* amorphous SiO_x (x = 1.75) in a supercell of composition Si$_{40}$O$_{70}$, reaction Si-O + H2 → Si-H + H-O of one molecule with one Si-O bond, one representative site, d(Si–O) = 1.61 Å, ∠Si–O–Si = 123°, attacked Si bound to 4 O, leaving O to 2 Si: r²SCAN+rVV10 (remark: the glass is a bond-switching model) zero-point contribution to the precursor-state energy (referenced to the gas-phase molecule and pristine glass) 0.04 eV, ZPE(products) − ZPE(free reactant molecule) − ZPE(empty glass) 0.26 eV
* SnO$_{2}$ with an amorphous structure, reaction Sn-O + H2O → Sn-OH + H-O of one molecule with one Sn-O bond, attack on the Sn of an SnO5 unit at one 1.93 Å bond chosen for a low saddle point, leaving O shared by 2 Sn with a bridging angle of 128°: r²SCAN+rVV10 (remark: a learned potential made the glass) zero-point contribution to the precursor-state energy (referenced to the gas-phase molecule and pristine glass) 0.08 eV
* ZnSnO$_{3}$ with an amorphous structure, reaction Zn-O + NH3 → Zn-NH2 + H-O of one molecule with one Zn-O bond, local environment of one typical 1.91 Å bond: 4 O around the attacked Zn, 2 Zn and 1 Sn around the leaving O, whose remaining bonds make 103° and 117° with that bond: r²SCAN+rVV10 (remark: a learned potential made the glass; other bonds change too; includes a lasting rearrangement of the glass) zero-point contribution to the precursor-state energy (referenced to the gas-phase molecule and pristine glass) 0.14 eV, zero-point energy (ZPE) contribution to the transition state energy, referenced to the isolated molecule and the empty glass 0.01 eV, ZPE(products) − ZPE(free reactant molecule) − ZPE(empty glass) 0.16 eV
* borophosphosilicate glass (Si$_{28}$B$_{6}$P$_{4}$O$_{75}$, B:P:Si = 3:2:14), reaction Si-O + HBr → Si-Br + H-O of one molecule with one Si-O bond, attack on the Si of an SiO4 unit at one 1.62 Å bond chosen for a low saddle point, leaving O shared by 2 Si with a bridging angle of 137°: r²SCAN+rVV10 (remark: the glass is a bond-switching model) zero-point contribution to the precursor-state energy (referenced to the gas-phase molecule and pristine glass) 0.03 eV, ZPE(products) − ZPE(free reactant molecule) − ZPE(empty glass) 0.14 eV